bare cobalt(0001), reaction HfCpCl3 → Hf(C5H5)Cl2* + Cl* (HfCpCl3 = trichloro(cyclopentadienyl)hafnium), 0.84 nm² cell / r2SCAN+rVV10 / Hf–Cl separation at the saddle point for the bond that breaks: 2.97 Å / minimum possible magnitude of the transition state's imaginary frequency: 47 cm^-1 / zero-point energy correction to the transition-state energy relative to the separated reactants: 0.00 eV
amorphous HfO2 with 6.7 OH per nm², reaction O-[C6H15Si]* + Hf(NMe2)4 → O-Hf(NMe2)3* + [C6H15Si]NMe2 (Hf(NMe2)4 = tetrakis(dimethylamido)hafnium) at a full inhibitor layer of butyl(dimethylamino)dimethylsilane (bound by SiMe2(nBu)(NMe2) + H* → SiC6H15* + C2H7N; 2.5 per nm²), less one molecule per cell,, 1.19 nm² cell / HSE06-D3(BJ)//r2SCAN+rVV10 (remark: not checked against measurements; one patch of a glass that a learned potential made; other bonds change too) / ΔE, separated reactants → adsorbed products: 0.10 eV / energy of the separated products relative to the separated reactants: -1.02 eV